Formula, measured, Theory, D_calc [g/cm3], Decomposition energy (negative if stable) [meV per atom], Atomisation energy per atom [eV/atom]
MoO3-II, "MoO3 (orthorhombic, Pnma): density = 4.71 g/cm³, cohesive energy = 2136 kJ/mol (atomization energy at 0 K)", r²SCAN+rVV10, 4.84, 24, 5.71